Calculated properties

Formula & Case & Functional & Remark & Energy of removal at the most favourable site found, using surface ligands where any are needed [eV] \\
\hline
initially bare Si(100), with buckled dimers (p(2×2)), after adsorbing 10.2 H per nm² & removal of one surface atom as SiH4(g), 1.18 nm² cell & RPBE//r²SCAN+rVV10 & not checked against measurements; a rebuilt layer, which a real surface needn't reach; an upper bound & 2.85 \\
initially clean Cu(110) after adsorption of 11.2 I atoms per nm² & removal of one surface atom as CuI2(g), 0.72 nm^2 surface supercell & RPBE//r²SCAN+rVV10 & not checked against measurements; a rebuilt layer, which a real surface needn't reach; an upper bound & 1.37 \\
initially clean Al(110) after adsorption of 17.8 O atoms per nm² & removal of one surface atom as Al(g), 0.90 nm^2 surface supercell & r²SCAN+rVV10 & not checked against measurements; a rebuilt layer, which a real surface needn't reach; an upper bound & 4.08 \\
0.9 HF/nm² adsorbed on hydroxylated monoclinic HfO$_{2}$(001) with an initial bridging-OH coverage of 7.6 nm⁻² & removal of one surface atom as H2O(g), 1.05 nm^2 surface supercell & rev-vdW-DF2//r²SCAN+rVV10 & not checked against measurements; an upper bound & 1.32 \\
Si$_{0.5}$Ge$_{0.5}$(100)-(2×1) with one H per dimer atom, after substituting F for 4.9 H per nm² & removal of one surface atom as SiF3(g), 1.23 nm^2 surface supercell & rev-vdW-DF2//r²SCAN+rVV10 & not checked against measurements; a rebuilt layer, which a real surface needn't reach; an upper bound; one random arrangement of the alloy & 2.90 \\
restructured a-InGaZnO$_{4}$ with OH groups after adsorption of 6.9 HF molecules per nm² & removal of one surface atom as InF3(g), 1.16 nm^2 surface supercell & RPBE//r²SCAN+rVV10 & not checked against measurements; a rebuilt layer, which a real surface needn't reach; an upper bound; one patch of a glass that a learned potential made & 2.99 \\
reconstructed fluorinated monoclinic ZrO$_{2}$($\bar{1}$11) surface bearing F, after replacement of 3.0 O atoms per nm² with 2 F each & removal of one surface atom as ZrF4(g), 1.33 nm^2 surface supercell & r²SCAN+rVV10 & not checked against measurements; a rebuilt layer, which a real surface needn't reach; an upper bound & 2.61 \\
initially bare Ir(111), after adsorbing 7.9 I per nm² & removal of one surface atom as IrI3(g), 0.76 nm² cell & r²SCAN+rVV10 & not checked against measurements; an upper bound & 5.74 \\
initially bare Ge(100), with buckled dimers (p(2×2)), after adsorbing 18.8 O per nm² & removal of one surface atom as Ge(g), 1.28 nm² cell & r²SCAN+rVV10 & not checked against measurements; a rebuilt layer, which a real surface needn't reach; an upper bound & 4.19 \\